Computed values

PW6B95-D3(BJ)//ωB97X-D3(BJ) run on gas-phase reaction Al(CH3)2Cl + CH3SH → Al(CH3S)(CH3)Cl + CH4 finished: reaction enthalpy ΔH_r (298 K) = -108.5 kJ/mol
ωB97M-V//ωB97X-D3(BJ) run on the gas-phase ligand exchange Pt(CH3)Cl(CO)2 + Al(CH3)3 → Pt(CH3)2(CO)2 + Al(CH3)2Cl (remark: not checked against measurements) finished: reaction enthalpy ΔH_r (298 K) = -73.0 kJ/mol, free enthalpy of reaction Δ_rG at 100 °C and 1 bar = -74.3 kJ/mol, free enthalpy of reaction Δ_rG at 200 °C and 1 bar = -74.8 kJ/mol, free enthalpy of reaction Δ_rG at 300 °C and 1 bar = -75.4 kJ/mol, free enthalpy of reaction Δ_rG at 400 °C and 1 bar = -75.9 kJ/mol